DFT results

Q: What does optB88-vdW//rev-vdW-DF2 give for Mo(C6H6)(CO)3 adsorbed on NH-precovered Mo(110) with 9.1 NH per nm² (A = 1.75 nm²) (remark: the same calculation in rev-vdW-DF2 missed its lab check on clean surfaces; the layer rearranges into a lower form than its reference)?
A: The adsorption energy (negative if bound) is -3.49 eV.

Q: What does r2SCAN+rVV10//rev-vdW-DF2 give for CH3CH2OH on the Ru(0001) surface at a hexafluoroacetylacetonate precoverage of 1.3 nm⁻² (1.59 nm² cell, hfac: hexafluoroacetylacetonate) (remark: the same calculation in rev-vdW-DF2 missed its lab check on clean surfaces)?
A: The adsorption energy (negative if bound) is -1.50 eV.

Q: What does rev-vdW-DF2 give for HF on Rh(100) (remark: this method missed its lab check)?
A: The adsorption energy (negative if bound) is -0.21 eV.

Q: What does optB88-vdW//rev-vdW-DF2 give for HCOOH adsorbed on Ir(111) precovered with 1.2 (EtCp) per nm² (1.61 nm² cell) (remark: the same calculation in rev-vdW-DF2 missed its lab check on clean surfaces)?
A: The adsorption energy (negative if bound) is -0.68 eV.